First-principles data

crystal & symmetry & case & theory & quadrupolar coupling constant C$_Q$ of ¹¹⁵In [MHz] & quadrupolar asymmetry parameter η$_Q$ & integrated spin magnetization in the atom's Voronoi volume [electrons] & s-orbital spin population in the atom's PAW sphere [electrons] & integrated p spin density inside the atomic PAW sphere [electrons] \\
\hline
bixbyite In2O3 & Ia-3 & Mg on In's site next to a vacancy of In, charge -1, spin 1/2, on the In site with 6 O at a mean 2.18 Å and the In site with 6 O at a mean 2.19 Å, about C1 symmetry, nucleus: In with 6 O at 2.11 to 2.47 Å, 2.47 Å from the atom with the most spin & HSE06 & 290 & 0.30 & -0.002 & -0.001 & -0.001 \\